Calculated properties

1. Y–O bond cleavage in Y(OH)2(H2O)-OY(OH)2(H2O) (a cluster model of Y2O3) by HF2⁻ in aqueous solution, 3 additional explicit H₂O, etchant at 1 mol L⁻¹, path starting with binding of the new group at the metal center: r2SCAN-D4/SMD//B3LYP-D4 (remark: this method missed its lab check; includes the metal's uptake of water; the metal may hold too few waters; forms with a further bridge, which can be much lower, were left out) Gibbs energy of the reactant complex relative to the separated reactants (25 °C) -83.1 kJ/mol, Gibbs energy of the first transition state relative to the separated reactants (Y-F forms, 25 °C) -68.7 kJ/mol, Gibbs energy of the second transition state relative to the separated reactants (Y-F forms, 25 °C) -96.9 kJ/mol, Gibbs energy of the third transition state relative to the separated reactants (Y-O breaks, 25 °C) -106.3 kJ/mol
2. Hf–N bond-breaking step in wet etching of surface-oxidized hafnium nitride by aqueous H2O2 (Hf(OH)3-NH2 cluster, no O–O scission), 3 additional explicit H₂O, etchant at 1 mol L⁻¹, path starting with binding of the new group at the metal center: PBE0-D3(BJ)/SMD//B3LYP-D4 (remark: this method missed its lab check; includes the metal's uptake of water; the metal may hold too few waters) Gibbs energy of the reactant complex relative to the separated reactants (25 °C) -112.7 kJ/mol, Gibbs energy of the first transition state relative to the separated reactants (Hf-O forms, 25 °C) -72.0 kJ/mol, Gibbs energy of the first intermediate relative to the separated reactants (with the bond whole and a new group other than water on the metal, 25 °C) -97.8 kJ/mol, Gibbs energy of the second transition state relative to the separated reactants (2 H transfers, 25 °C) -79.8 kJ/mol, Gibbs energy of the second intermediate relative to the separated reactants (with the bond whole and a new group other than water on the metal, 25 °C) -112.5 kJ/mol, Gibbs energy of the third transition state relative to the separated reactants (2 H transfers, 25 °C) -102.1 kJ/mol